According to LAK, tetragonal platinum difluoride (PtF2) in P4_2/mnm (remark: doubtful: a missing or small moment may come from starting with too little spin, or none) has a calculated band gap of 0.00 eV.

According to WC, rutile-type palladium(II) fluoride has a calculated band gap of 0.00 eV.

At the rSCAN level, SbSeBr in P3m1 (P3m1 order with 38% unlike pairs) shows a calculated band gap of 0.91 eV. Measurements on SbSeBr (SbSI type, Pnma) find a band gap of 1.84 eV.

According to LDA, purple plague (AuAl2) in Fm-3m (uniaxial strain ∥ [110]: -2%) has a calculated band gap of 0.00 eV. Experimentally, unstrained AuAl2 (Fm-3m) has a band gap of 0 eV (a metal, no gap).